First-principles data

[r2SCAN+rVV10] PtPdSi (P4/nmm): density of states N(E) averaged over approximately EF ± 0.2 eV = 0.125 states/eV per atom
[DFT-LDA] SrAl2 (P4/nmm): density of states N(E) averaged over approximately EF ± 0.2 eV = 0.292 states/eV per atom